Calculated properties

formula	case	functional	remark	result
α-cristobalite SiO₂(101) surface with a coverage of 4.9 F/nm²	etch step (*O)2SiF2 + CF2(g) → (*O)SiF2-CF2-*O (CF2 inserting into the Si-O back bond; once the site has reacted with 1 HF), A_cell = 1.63 nm²	r2SCAN+rVV10	-	interatomic distance between the newly bonded Si and C atoms in the product 1.90 Å; interatomic distance between the newly bonded O and C atoms in the product 1.35 Å
otherwise H-passivated 4H-SiC(0001) surface with bilayer-high steps	reaction SiCl4(g) → SiCl3* + Cl* (dissociative adsorption) at two neighbouring atoms of a step's edge (bare C and bare C), in-plane supercell area 2.62 nm²	r2SCAN+rVV10	-	interatomic distance of the newly created Si-C bond in the reaction product 1.95 Å; interatomic distance of the newly created Cl-C bond in the reaction product 1.83 Å
Si(111) with one F on each top Si atom	etch step (*Si)3SiF + CF3(g) → (*Si)2SiF(CF3) + *Si• (CF3• breaking the Si-Si back bond), 1.15 nm² slab cell	r2SCAN+rVV10	its electronic state is in doubt	new silicon–carbon bond length in the product 1.95 Å